## BaSi2 (space group P4332), Zr substituting for Ba, 1 in 8
LAK results
total magnetic moment per cell: 2.002 μ_B
maximum local spin moment: 0.899 μ_B

## Cu2ZnGaTe4 (space group I-42m), Co substituting for Cu, 1 in 8
HSE06 results
maximum local spin moment: 2.513 μ_B

## ScNbRuRh (space group F-43m), neutral Sc-on-Rh antisite, 32-atom cell
vdW-DF2 results
density of states within about 0.4 eV of the Fermi energy: 0.876 states/eV per atom

## FeRh3Sc4 (1 0 0) surface (space group #139), 6.7 Å film
HSE06 results
net spin moment: 0.19 Bohr magnetons per atom